[optB88-vdW] antimony telluride (R-3m, no. 166), tetradymite structure, in tension along [0001], other stresses relaxed: Cauchy stress at 10.8% tensile strain = 1.28 GPa, Cauchy stress at 12.5% tensile strain = 1.24 GPa, Cauchy stress at 15% tensile strain = 1.20 GPa
[HISS] Si on C's site near the interface of SiO2 on 4H-SiC(1-100), 2.1 Å into the 4H-SiC from interface 2, at a site bonded to 4 Si (remark: one site in one model; includes a wider rearrangement of the stack; its rebonding leaves an atom further out short of a bond; not converged with the cell's size; its depth differs with its charge; the same calculation in HSE06 missed its lab check): U_eff (q = +3) = -0.39 eV
[PBEsol] perovskite (BaZrO3)_8 containing 1 Ba-site Na and 1 O-site F, lowest arrangement found, stress-free, space group Amm2, pseudocubic axes a ≤ b ≤ c (remark: not checked against measurements; the cell is polar, so this may be a frozen ferroelectric's response; its symmetry isn't settled; includes local shifts around the defects): ionic polarisation using formal charges = 1.3 μC/cm²
[r2SCAN with half a core hole] amorphous In-Ga mixed oxide with a molar In-to-Ga ratio of 2:1, O atom (neighbours In at 2.12 Å (which has 5 O), In at 2.13 Å (5 O), Ga at 2.20 Å (5 O), In at 2.38 Å (6 O); 2.22 Å from the defect) at an O vacancy (charge +2; the missing O was bonded to 4 In; nearest metals In at 2.2 Å, In at 2.3 Å, In at 2.3 Å, In at 2.5 Å and In at 3.6 Å) (remark: such values missed their lab check; a learned potential made the glass): chemical shift of the O K absorption edge onset vs. the same atom with the defect absent = -0.01 eV, defect-induced shift of the same atom's O K-edge absorption centroid = -1.04 eV
[DD-RSH-CAM] Al2SbAs (P-4m2, no. 115), Cl interstitial defect, an ordered alloy (remark: a lower state may be missing; spin-orbit coupling matters here, and is left out; this method missed its lab check): trap level Et − Ev (+/−) = 0.57 eV, trap depth Ec − Et (+/−) = 0.85 eV
[r2SCAN with HSE06 band edges] GaAl7N8 (Cm, no. 8), Re incorporated on the Al sublattice, an ordered alloy, on the 4b site with 4 N neighbours at a mean 1.89 Å: zero-phonon line energy E_ZPL for capture of an electron by the defect with charge +2 = 2.81 eV, relaxation energy E_rel (electron capture, initial charge +2) = 0.66 eV, mean energy of the phonons coupled to electron capture by a center of charge +2 = 81 meV, lower limit on the Huang–Rhys factor for electron capture by a center of charge +2 = 8.1, classical barrier for nonradiative electron capture in the +2 charge state = 1.75 eV, emission linewidth at 300 K for electron capture by the +2 charge state = 0.57 eV
[r2SCAN] Ti2CN (I41/amd), V migration by the vacancy mechanism, an ordered alloy, on Ti's site, paired with a vacancy of Ti (remark: not checked against measurements): vacancy–solute binding energy, positive for attraction = 0.15 eV
[rev-vdW-DF2] Cu(P(CH3)3)Cp adsorbed on Al-terminated θ-CuAl2(001) precovered with 3.3 (Cp) per nm², 1.83 nm² cell (remark: this method missed its lab check on clean surfaces; the search may have missed a lower arrangement of the layer): formation energy (against Cu(P(CH3)3)Cp(g)) = -0.71 eV
[PBEsol] otherwise H-saturated Si(110) surface, band of the umbrella of GeH3 bonded to Ge (2 modes per cell) at the reacting site after the step Ge2H6(g) → GeH3* + GeH3* (at two bonded surface atoms (bare Ge and bare Ge)), 1.3 nm² cell (remark: not checked against measurements; the product may have lower forms; rough, from few k-points): in-plane infrared intensity Ix + Iy per cell = 370 km/mol
[r2SCAN+rVV10] OH-covered monoclinic HfO2(-111) (2.3 terminal OH nm⁻², 2.3 bridging OH nm⁻²), band of the scissor of CH2 bonded to two C (mixed with the antisymmetric deformation of CH3 bonded to C; one mode per cell) at the reacting site after the step O-H* + Si(nPr)Cl3 → O-Si(nPr)Cl2* + HCl, 1.3 nm² cell (remark: the product may have lower forms): contribution of the assigned motion to the band = 64 %
[transition-state theory with Eckart tunneling on r2SCAN-D4//ωB97X-D3(BJ)] protonolysis reaction Pt(CH3)(OH)(CO)2(g) + H2O(g) → Pt(OH)2(CO)2(g) + CH4(g) (remark: the same calculation in ωB97M-V missed its lab check on rates): log₁₀ of the second-order rate constant (cm³ molecule⁻¹ s⁻¹) in the infinite-pressure limit at 100 °C = -37.6, log₁₀ of the second-order rate constant (cm³ molecule⁻¹ s⁻¹) in the infinite-pressure limit at 200 °C = -32.7, log₁₀ of the second-order rate constant (cm³ molecule⁻¹ s⁻¹) in the infinite-pressure limit at 300 °C = -29.4, log₁₀ of the second-order rate constant (cm³ molecule⁻¹ s⁻¹) in the infinite-pressure limit at 400 °C = -27.0
[r2SCAN] oxygen vacancy with 2 incorporated hydrogen atoms near the interface of monoclinic HfO2(001) on amorphous SiO2, 2.0 Å into the amorphous SiO2 from interface 1 (remark: one site in one model; a metastable level in HSE06; the passivant doesn't stay bonded at the defect; the same calculation in HSE06 missed its lab check): (+4/+3) charge transition level above the VBM of monoclinic HfO2 = 3.15 eV, (+3/+2) charge transition level above the VBM of monoclinic HfO2 = 0.16 eV
[r2SCAN+rVV10//rev-vdW-DF2] HCOOH* dissociating to CHOH* + O* on Ru(0001) at 1.9 chd/nm², 1.59 nm² cell, chd: 1,3-cyclohexadiene (remark: the same calculation in rev-vdW-DF2 missed its lab check on clean surfaces' barriers; an adsorbed state may be short-lived): reverse reaction barrier with respect to separately adsorbed products = 1.50 eV
[r2SCAN] amorphous In-Ga oxide (In:Ga = 1:2), O atom (bonded to 3 Ga; 3.32 Å from the defect) at an O vacancy (charge 0; the missing O was bonded to 1 In and 3 Ga; nearest metals Ga at 1.6 Å, Ga at 1.7 Å, Ga at 2.3 Å, In at 2.7 Å and Ga at 3.2 Å) (remark: not checked against measurements; a learned potential made the glass; with the core hole its sign may differ): initial-state O 1s core-level shift (CLS) from the mean O binding energy in the defect-free film = 0.04 eV, ΔEB(O 1s, initial state) with respect to the same site in the defect-free cell = -0.18 eV
[rev-vdW-DF2//r2SCAN+rVV10] otherwise clean InP(111)A-(2×2), reaction H* → H(g) (desorption of a radical) at a surface In atom, a neighbouring P bears nothing, 1.80 nm² cell (remark: not checked against measurements): E_des = 1.52 eV
[optB86b-vdW on r2SCAN geometries] Ni2Al3 (P-3m1, no. 164), W diffusion by exchange with a vacancy, on Al's site, paired with a vacancy of Al (remark: the same calculation in r2SCAN missed its lab check): activation energy of diffusion at a fixed vacancy concentration = 0.85 eV
[rev-vdW-DF2] bare Ag(111), ordered monolayer of the carboxylic acid C7HF5O2 (R-COOH → RCOO* + ½ H2, R = pentafluorophenyl), 3.97 molecules per nm², 2 per cell (remark: not checked against measurements): energy of reaction per attached molecule starting from the unfunctionalised substrate and the gas (negative if downhill) = -0.75 eV, SAM formation energy per area vs the unfunctionalized surface and gas-phase precursor (favorable when negative) = -3.0 eV/nm², work function of the bare surface = 4.78 eV
[HSE06 on r2SCAN geometries] amorphous InGaZnO_x (In/Ga/Zn molar ratio 1/1/4), O atom (bonded to 1 In, 1 Ga and 2 Zn; 3.19 Å from the defect) at interstitial H (charge +1; as a hydroxyl; nearest metals Zn at 2.4 Å, Zn at 2.5 Å, Zn at 2.5 Å, Zn at 2.7 Å and In at 3.2 Å) (remark: such values missed their lab check; a learned potential made the glass): oxygen-17 quadrupolar coupling C_Q = -2.75 MHz
[r2SCAN on r2SCAN+rVV10 geometries] β-Si3N4(0001) termination carrying 6.0 OH + 6.0 NH per nm², O atom (bonded to N and Si of the surface; accepting an H bond from O) of adsorbed atomic O, coverage 0.67 per nm² (remark: the surface is metastable, as it has a lower form; a bond of the surface opens): ground-state partial charge on O from Bader analysis = -1.00 e
[ωB97M-V//ωB97X-D3(BJ)] gaseous Ti(SiH3)(NMe2)2, name: bis(dimethylamido)(silyl)titanium (remark: not checked against measurements; a ground state's spin is unsure): adiabatic ionization energy (rearranged cation) = 5.98 eV
[rev-vdW-DF2] Ti(N(CH3)2)Cl adsorbed on Si/Ti-terminated Ti5Si3(0001) (remark: this method missed its lab check; the program warned about an electronic state): ΔE_form, energy zero set by solid Ti and CH4, NH3, HCl and H2 gases = -2.20 eV
[PBE0-D3(BJ)/SMD//B3LYP-D4] reaction of HBr with TaO(OH)2–OTaO(OH)2 (model compound for Ta2O5) that cleaves the Ta–O linkage in aqueous solution, 3 further explicit waters, etchant at 1 mol/L, its parts already together, a path on which the metal first binds the new group (remark: this method missed its lab check; includes the metal's uptake of water; the metal may hold too few waters; forms with a further bridge, which can be much lower, were left out): G_rel of the 1st TS (forming Ta–Br bond, 25 °C, zero at separated reactants) = -23.0 kJ/mol
[RPBE on rescaled r2SCAN geometries] Au (Fm-3m), free-standing 1.19 nm thick (111) film, 5 atomic layers, with 6.8 N atoms/nm² adsorbed in an ordered layer on the top face (remark: this method missed its lab check on elements' work functions): WF (avg. of top and bottom faces) = 5.45 eV
[HSE06] hexagonal lanthanum oxide, Si incorporated on the La sublattice complexed with Y incorporated on the La sublattice, charge 0, spin 1/2, about Cs symmetry, nucleus: Si with 4 O at 1.64 to 1.68 Å, 1 Y at 3.19 Å and 2 La at 3.24 Å, part of the defect, 3.19 Å from the atom with the most spin (remark: this charge is never the stable one; the isotropic part lacks core polarization): ²⁹Si isotropic hyperfine coupling constant = -16.9 MHz, ²⁹Si dipolar hyperfine coupling T (A∥ = a_iso + 2T) = -0.37 MHz
[rev-vdW-DF2 with spin-orbit coupling] AlS monolayer with the GaSe structure on polar monolayer Ga2S3 with the α-In2Se3 structure, 1×1 on 1×1 cells, the polar layer strained to fit, the polar layer's dipole towards GaSe-type AlS, which lies on its fourfold side (remark: not checked against measurements): valence band edge position EV relative to E_vac above the slab (at 0.27 of the path from Γ to M) = -5.414 eV, VBM weight on layer 1 from the bottom = 100 %, VBM weight on layer 2 from the bottom = 0.00 %, conduction band minimum at M relative to the top vacuum level = -4.324 eV, CBM weight on layer 1 from the bottom = 10 %, CBM weight on layer 2 from the bottom = 90 %
[r2SCAN with HSE06 band edges] tetragonal barium titanate (P4mm, no. 99), vanadium incorporated on the Ba sublattice (remark: the perfect host is probably unstable at 0 K; this method missed its lab check): maximum stable charge state = 3 e, q_min (lowest stable charge state) = 0.00 e
[a mean-field microkinetic model on r2SCAN+rVV10//rev-vdW-DF2 (worse than guessing on published processes)] rhodium thermal ALD on Rh(211), metal precursor [RhCl(CO)2]2, co-reactant H2, doses: 10 Pa for 2 s then 100 Pa for 10 s, with 5 s purges (remark: this model missed its lab check; every site acts as a step edge in the model; the model has no sink for the precursor's carbon, so any that stays limits growth; the slab's lower magnetic state isn't used): onset temperature of the ALD window in a scan from 50 to 400 °C = 75 °C
[r2SCAN+rVV10] acetic acid adsorbed on hydroxylated α-Al2O3(1-102), with 4.1 terminal OH and 4.1 bridging OH per nm², coverage 0.82 per nm², intact (remark: not checked against measurements; a bond of the surface opens): E_ads (negative for stable adsorption) = -2.07 eV
[LDA] polar orthorhombic (Pca21) Hf0.75Zr0.25O2 with Si on 6.25% of the cation sites, stress-free, one quasi-random Hf23Zr7Si2O64 cell (remark: not checked against measurements): mean high-frequency relative permittivity = 5.14
[RPBE//r2SCAN+rVV10] α-cristobalite SiO2(101) with 4.9 single silanols per nm², etch step (*O)2SiF2 + HCl(g) + NH3(g) → (*O)SiClF2 + *OH + NH3(g) (HCl breaking the Si-O back bond, with NH3 as the proton's relay; once the site has reacted with 1 HF), 1.63 nm² cell (remark: not checked against measurements): reaction energy ΔEr (free reactants → free products) = 0.64 eV, ΔE_rxn (separated reactants → separated products, best site found) = 0.25 eV, E(adsorbed products) − E(separated reactants) = 0.30 eV
[r2SCAN with HSE06 band edges] cubic diamond (carbon), I substitutional, in the growth that favours it most, with chemical potentials relative to the elements of -1.06 eV for I and 0.12 eV for C (remark: not checked against measurements): formation energy in the +1 charge state with the Fermi level at the valence band maximum = 21.94 eV, formation energy in the 0 charge state with the Fermi level at the valence band maximum = 25.28 eV, defect formation enthalpy with the Fermi energy at midgap = 24.59 eV
[RPBE//r2SCAN+rVV10] Ge(100)-(2×1):F with one F on each dimer atom, etch step (*Ge)GeF3 + Br(g) → *Ge• + GeBrF3(g) (Br• breaking the last Ge-Ge back bond; once the site has reacted with 2 F2), 1.28 nm² cell (remark: r2SCAN+rVV10 missed its lab check on barriers; a barrierless path may exist; any barrier to the etchant's arrival is left out; other bonds change too; semilocal DFT tends to lower or remove radicals' barriers; the saddle covers only a later part of the step): highest overall barrier between any state and a later state, with the desorption step counted = 0.00 eV